Computed values

SCAN+rVV10 predicts that Mn3SiGe (R-3m, #166) (remark: doubtful: it includes the strain energy of another functional's geometry) has an energy of mixing from Mn3Ge2 and Mn3Si2 in the R-3m structure of -6.871 meV/atom.